compound	symmetry	case	theory	remark	calculated energy gap [eV]
C4H7N3S2	P21/c	-	HSE06+D3	doubtful: the cells may differ in a second way, such as a distortion that only some of them made, so their differences needn't come from the stated change	2.7
NbW2AlC2	P63/mmc	-	HSE06	-	0.0
GdNiIn2	Cmcm	-	r2SCAN	-	0.0
Ba2La2O5	P4/mmm	-	HSE06	-	3.3
GdTe2	P4/nmm	+2% strain along [001], no Poisson relaxation	HSE06	-	0.0
BaLa4Y4	I4/mmm	-	vdW-DF3-opt2	-	0.0
SrFeBi2O6	R3	+1% uniaxial strain along [0001]	MS1	-	0.0
MgZnGaAl2	I4mm	-	r²SCAN+SOC	-	0.0
TiZnGa2	P4/mmm	-	HSE03	-	0.0
Ca4PdSe6	R-3c	-	HSE06@PBE	-	0.5
Mg3HgAu2	P4/mmm	-	HSE06	-	0.0
Ca2Pb2SbPAs2	P1	-	r2SCAN	-	0.4